- perovskite modification of SrSnO3, epitaxial (001) film, in-plane biaxial strain of +1%, orthorhombic Pnma: r2SCAN+rVV10 (remark: not checked against measurements) mean bond length of Sr 2.682 Å, shortest bond of Sr 2.516 Å, effective coordination number of Sr 8.4, largest displacement of Sr from its ideal site 0.15 Å, mean bond length of Sn 2.064 Å, shortest bond of Sn 2.046 Å
- perovskite SrTiO3 with 4 Sr replaced by Ba in a supercell of 8 formula units, one quasi-random cell, (001) film at -1% biaxial strain, space group P42mc: r2SCAN+rVV10 (remark: not checked against measurements; for one orientation of the dopants) mean bond length of Sr 2.753 Å, shortest bond of Sr 2.682 Å, effective coordination number of Sr 11.7, largest displacement of Sr from its ideal site 0.12 Å, mean bond length of Ba 2.809 Å, shortest bond of Ba 2.744 Å
- perovskite (SrTiO3)_4 cell with Mg occupying 1 and Ta occupying 2 of the Ti positions, energetically most favorable arrangement found, stress-free cell (P-1): r2SCAN+rVV10 (remark: not checked against measurements; its symmetry isn't settled) mean bond length of Sr 2.741 Å, shortest bond of Sr 2.567 Å, effective coordination number of Sr 10.6, largest displacement of Sr from its ideal site 0.09 Å, mean bond length of Ta 1.979 Å, shortest bond of Ta 1.934 Å
- perovskite SrHfO3 with 2 Ga for Hf and 1 O vacancy in 8 formula units, lowest arrangement found, stress-free, space group Amm2: r2SCAN+rVV10 (remark: not checked against measurements) mean bond length of Sr 2.714 Å, shortest bond of Sr 2.462 Å, effective coordination number of Sr 8.8, largest displacement of Sr from its ideal site 0.16 Å, mean bond length of Hf 2.069 Å, shortest bond of Hf 2.041 Å
- perovskite modification of SrTiO3, monoclinic Cc structure, (111) film constrained to the BaSnO3 lattice: r2SCAN+rVV10 (remark: not checked against measurements) mean bond length of Sr 2.780 Å, shortest bond of Sr 2.607 Å, effective coordination number of Sr 10.5, largest displacement of Sr from its ideal site 0.26 Å, mean bond length of Ti 1.929 Å, shortest bond of Ti 1.840 Å
- Sr2TiO4 in the Ruddlesden-Popper structure, (001) film at +3% biaxial strain, space group Fmm2: r2SCAN+rVV10 (remark: not checked against measurements; functionals give different space groups) mean bond length of Sr 2.673 Å, shortest bond of Sr 2.441 Å, effective coordination number of Sr 8.2, largest displacement of Sr from its ideal site 0.09 Å, mean bond length of Ti 1.968 Å, shortest bond of Ti 1.916 Å
- periodic (001) heterostructure of alternating SrTiO3 and SrHfO3 perovskite layers, monoclinic Pc, 1:1 cation planes per period, zero-stress geometry: r2SCAN+rVV10 (remark: not checked against measurements; its symmetry isn't settled) mean bond length of Sr 2.727 Å, shortest bond of Sr 2.522 Å, effective coordination number of Sr 10.0, largest displacement of Sr from its ideal site 0.14 Å, mean bond length of Ti 1.949 Å, shortest bond of Ti 1.883 Å
- perovskite SrTiO3 with 1 Ti replaced by Zr in a supercell of 4 formula units, sp. gr. P1, zero external stress: r2SCAN+rVV10 (remark: not checked against measurements; its symmetry isn't settled) mean bond length of Sr 2.738 Å, shortest bond of Sr 2.548 Å, effective coordination number of Sr 10.7, largest displacement of Sr from its ideal site 0.12 Å, mean bond length of Zr 2.070 Å, shortest bond of Zr 2.060 Å
- perovskite modification of SrHfO3, epitaxial (111) film, in-plane biaxial strain of 0%, orthorhombic Pnma: r2SCAN+rVV10 (remark: not checked against measurements) mean bond length of Sr 2.690 Å, shortest bond of Sr 2.520 Å, effective coordination number of Sr 8.2, largest displacement of Sr from its ideal site 0.15 Å, mean bond length of Hf 2.078 Å, shortest bond of Hf 2.076 Å